First-principles data

Compound  Symmetry  System  Theory  Result
BaAu2Cd3  C2/m  (20-1) surface  DFT (r2SCAN)  surface energy 0.59 J/m2
Ru₃Si  P4/mmm  (101)-oriented surface  DFT (r2SCAN)  work function 4.82 eV